DFT results

A substitutional zirconium impurity at the titanium site in BaSrTiSe4 (No. 11) (1 in every 4 substituted) was studied in mBEEF, where its calculated widest gap near the Fermi level equals 2.213 eV and its calculated gap between filled and empty levels equals 2.213 eV.
Within DFT-LDA, Fe substituting for Pt in Li2PtH6 (Fm-3m) (1 in 8) is found to have a net spin moment of the cell of 2 μB and a largest spin moment on one atom of 1.955 μB.